First-principles data

Compound & Space group & Method & Result \\
\hline
ordered Cs0.5Rb0.5Ag3Te0.5S1.5 & Cm & DFT (r2SCAN) & ΔH_f -0.50 eV per atom \\
Zr2Pt3Si4 & P2_1/c & DFT (PBEsol) & electronic DOS in a window of about ±0.4 eV centered on the Fermi energy 0.355 states/eV per atom \\